Simulation summary

Task: estimate the PET-OMat-S (machine-learned potential) result for Fe7Pt in #47.
Answer: lowest optical phonon at the zone centre (negative if imaginary) 71.49 cm⁻¹

Task: estimate the PET-OMat-S (machine-learned potential) result for TlSiP in #160.
Answer: lowest optical phonon at the zone centre (negative if imaginary) 30.01 cm⁻¹

Q: What does PET-OMAD-S (machine-learned potential) give for Bi2AlS4Cl in #12?
A: The lowest optical phonon at the zone centre (negative if imaginary) is 45.00 cm⁻¹.

Task: estimate the GGA-PBEsol result for In4AlP3Sb2 in #44.
Answer: lowest optical phonon at the zone centre (negative if imaginary) 30.90 cm⁻¹

Task: estimate the r²SCAN result for NiAs-type TiSb in P63/mmc.
Answer: lowest optical phonon at the zone centre (negative if imaginary) 141.8 cm⁻¹

Task: estimate the rev-vdW-DF2 result for AlInSe3 in #160.
Answer: lowest optical phonon at the zone centre (negative if imaginary) 30.10 cm⁻¹

Task: estimate the GFN1-xTB (tight binding) result for B7NP6 in #119.
Answer: lowest optical phonon at the zone centre (negative if imaginary) 116.0 cm⁻¹

Q: What does BEEF-vdW give for Hf3Pd5 in #123?
A: The lowest optical phonon at the zone centre (negative if imaginary) is 51.48 cm⁻¹.

Task: estimate the SevenNet-l3i5 (machine-learned potential) result for Eu2H3F in #164.
Answer: lowest optical phonon at the zone centre (negative if imaginary) 71.22 cm⁻¹

Q: What does GGA-PBEsol give for Mg3Hg3S4Se2 in #156?
A: The lowest optical phonon at the zone centre (negative if imaginary) is 18.05 cm⁻¹.

Task: estimate the PET-MAD-S 1.6+D3(BJ) (machine-learned potential) result for C14H14N4O6 in #2 (+3% [100] uniaxial strain, lateral dimensions fixed).
Answer: lowest optical phonon at the zone centre (negative if imaginary) 46.77 cm⁻¹

Task: estimate the GGA-PBEsol result for ZrV2N in #65.
Answer: lowest optical phonon at the zone centre (negative if imaginary) 163.2 cm⁻¹